First-principles data

1. CuScTe2 (I-42d, no. 122): PBEsol effective mass of electrons 1.50 m_0
2. MoH3F3 (R3m, no. 160), 4 GPa: HSE06+D3 effective mass of electrons 2.52 m_0
3. C4H12Si (Pnma, no. 62), 8 GPa: rVV10 effective mass of electrons 0.61 m_0
4. CaIn2GeCl6 (R3, no. 146): AM05 effective mass of electrons 1.01 m_0
5. Mg10N4SeS3 (P1, no. 1): HSE12s+SOC effective mass of electrons 0.26 m_0
6. Cd2As2O7 (cadmium pyroarsenate) (P-1, no. 2), same cell size and shape as Mg2As2O7: r2SCAN effective mass of electrons 0.32 m_0
7. C10H10F6ClN2P (C2/m, no. 12): HSE06+D3 (remark: doubtful) effective mass of electrons 3.51 m_0
8. wurtzite cadmium selenide, [0001]–[11-20] shear strain: +6.75%: LAK effective mass of electrons 0.11 m_0; vs experiment: unstrained CdSe (P63mc): electron mass 0.13 m_e (at Γ)
9. AgGaSTe (Ima2, no. 46), 4.5 GPa: LAK effective mass of electrons 0.32 m_0
10. InAl2P2Sb (Imm2, no. 44): r2SCAN effective mass of electrons 0.18 m_0
11. CsScS2 (P63/mmc, no. 194), 0.5 GPa: r2SCAN effective mass of electrons 0.57 m_0
12. Lu2SSe2 (Immm): mTASK effective mass of electrons 0.42 m_0
13. GaSCl (Amm2, no. 38), +1.5% equibiaxial strain in (001), other strain components zero: rev-vdW-DF2 effective mass of electrons 0.31 m_0
14. NiPbH6 (R-3m, no. 166): r2SCAN effective mass of electrons 0.37 m_0
15. C7H6ClNO2 (P-1, no. 2): LDA (remark: doubtful) effective mass of electrons 4.74 m_0
16. BaPb2GaO4F (I4/mcm): r2SCAN effective mass of electrons 0.33 m_0
17. CsMg3ZnPAs2 (Pmm2), -1.5% biaxial strain in the (010) plane: HSE06 effective mass of electrons 0.32 m_0
18. SrBi2O4 (C2/m, no. 12), biaxially strained by -1% in the (100) plane: rev-vdW-DF2 effective mass of electrons 0.47 m_0
19. CdAuF5 (P-1, no. 2), same cell size and shape as CaAuF5: rVV10 effective mass of electrons 1.97 m_0
20. InB3N4 (Cm, no. 8): r2SCAN+rVV10 effective mass of electrons 0.36 m_0
21. C4H3BrN2 (P21/c, no. 14), 1 GPa: rVV10 effective mass of electrons 3.85 m_0
22. cubic sodium tantalate (Pm-3m, no. 221): r2SCAN (remark: doubtful) effective mass of electrons 0.42 m_0
23. C46H26Br6N8O12 (P-1, no. 2), 2 GPa: rVV10 (remark: doubtful) effective mass of electrons 4.62 m_0
24. ThZrTiO6 (Cm), +1.6% uniaxial strain along [100]: HSE06 (remark: doubtful: two programs disagree under PBEsol) effective mass of electrons 3.11 m_0